DFT results

| Crystal | System | Functional | Remark | 0 K thermochemical limit for the reaction [eV] |
|---|---|---|---|---|
| gas-phase dissociative electron attachment e⁻ + W(NtBu)(NMe2) → W(NtBu) + NMe2⁻ | - | B2GP-PLYP-D3(BJ)//ωB97X-D3(BJ) | not checked against measurements; a ground state's spin is unsure; spin-contaminated | 3.05 |
| gas-phase dissociative electron attachment e⁻ + P(OEt)2 → P(OEt) + OEt⁻ | - | ωB97M-V//ωB97X-D3(BJ) | not checked against measurements | 2.05 |
| gas-phase ion-pair formation e⁻ + SnMe3(SiMe3) → SnMe2(SiMe3)⁺ + CH3⁻ + e⁻ | - | B2GP-PLYP-D3(BJ)//ωB97X-D3(BJ) | not checked against measurements | 8.80 |
| the gas-phase dissociative ionization e⁻ + GeMe3Br → GeMe3 + Br⁺ + 2 e⁻ | - | B2GP-PLYP-D3(BJ)//ωB97X-D3(BJ) | not checked against measurements | 15.56 |
| gas-phase dissociative electron attachment e⁻ + SeHPh → SeH + Ph⁻ | - | r2SCAN-D4//ωB97X-D3(BJ) | not checked against measurements | 2.17 |
| the gas-phase ion-pair formation e⁻ + SnCl(OH)3 → SnCl(OH)2⁺ + OH⁻ + e⁻ | - | PBE0-D3(BJ)//ωB97X-D3(BJ) | not checked against measurements | 10.25 |
| gas-phase negative ion formation via e⁻ + GeH2FCl → GeH2F + Cl⁻ | - | CCSD(T)//ωB97X-D3(BJ) | not checked against measurements | 0.69 |
| gas-phase ion-pair formation e⁻ + Hdmap → (CH3)2NCH2CHCH3⁺ (rearranged) + OH⁻ + e⁻ | parent molecule: 1-dimethylamino-2-propanol | ωB97M-V//ωB97X-D3(BJ) | not checked against measurements | 7.19 |
| gas-phase dissociative electron attachment e⁻ + SbH2(vinyl) → SbH(vinyl) + H⁻ | - | PBE0-D3(BJ)//ωB97X-D3(BJ) | not checked against measurements | 2.04 |
| the gas-phase dissociative ionization e⁻ + SiHF2Br → SiF2Br + H⁺ + 2 e⁻ | - | PBE0-D3(BJ)//ωB97X-D3(BJ) | not checked against measurements | 17.48 |
| gas-phase dissociative electron attachment e⁻ + Al(acac)2 → Al(acac) + acac⁻ | acac: acetylacetonato | ωB97M-V//ωB97X-D3(BJ) | not checked against measurements | 1.89 |
| the gas-phase dissociative electron attachment e⁻ + TaCl(OEt) → TaCl⁻ + OEt | - | ωB97M-V//ωB97X-D3(BJ) | not checked against measurements; a ground state's spin is unsure; spin-contaminated; a structure keeps a stray imaginary mode | 4.23 |
| gas-phase dissociative electron attachment e⁻ + CH2C≡CH → C2H + CH2⁻ | parent molecule: propargyl radical | CCSD(T)//ωB97X-D3(BJ) | not checked against measurements | 5.56 |
| electron-induced heterolytic cleavage RuF(CO)2 → Ru(CO)2⁺ + F⁻ in the gas phase | - | PBE0-D3(BJ)//ωB97X-D3(BJ) | not checked against measurements | 9.01 |
| gas-phase dissociative ionization e⁻ + Cu(acac)2 → Cu(acac)⁺ + acac + 2 e⁻ | acac: acetylacetonato | B2GP-PLYP-D3(BJ)//ωB97X-D3(BJ) | not checked against measurements | 11.03 |
| electron-induced heterolytic cleavage HfCl(NH3) → Hf(NH3)⁺ + Cl⁻ in the gas phase | - | CCSD(T)//ωB97X-D3(BJ) | not checked against measurements; spin-contaminated | 7.37 |
| gas-phase dissociative ionization e⁻ + SiH3(nPr) → SiH2(nPr)⁺ + H + 2 e⁻ | - | B2GP-PLYP-D3(BJ)//ωB97X-D3(BJ) | not checked against measurements | 10.75 |
| dissociative electron capture by gaseous PdF4 to give PdF3⁻ and atomic fluorine | - | r2SCAN-D4//ωB97X-D3(BJ) | not checked against measurements | -1.91 |
| electron-induced heterolytic cleavage HfH2F → HfH2⁺ + F⁻ in the gas phase | - | PBE0-D3(BJ)//ωB97X-D3(BJ) | not checked against measurements; a structure keeps a stray imaginary mode | 10.80 |
| electron-induced heterolytic cleavage SiF2(OSiH3) → SiF(OSiH3)⁺ + F⁻ in the gas phase | - | ωB97M-V//ωB97X-D3(BJ) | not checked against measurements | 10.56 |
| gas-phase dissociative electron attachment e⁻ + SnH(NMe2)2 → Sn(NMe2)2 + H⁻ | - | B2GP-PLYP-D3(BJ)//ωB97X-D3(BJ) | not checked against measurements | 0.52 |
| gas-phase dissociative electron attachment e⁻ + 4-MeC6H4NH2 → C7H8N (SMILES Cc1ccc([NH])cc1) + H⁻ | parent molecule: 4-methylaniline | PBE0-D3(BJ)//ωB97X-D3(BJ) | not checked against measurements | 3.13 |
| gas-phase dissociative ionization e⁻ + Sn(OMe)4 → Sn(OMe)3 + OCH3⁺ (rearranged) + 2 e⁻ | - | B2GP-PLYP-D3(BJ)//ωB97X-D3(BJ) | not checked against measurements | 10.28 |
| gas-phase dissociative ionization e⁻ + InH2(NHMe) → InH(NHMe) + H⁺ + 2 e⁻ | - | B2GP-PLYP-D3(BJ)//ωB97X-D3(BJ) | not checked against measurements | 16.55 |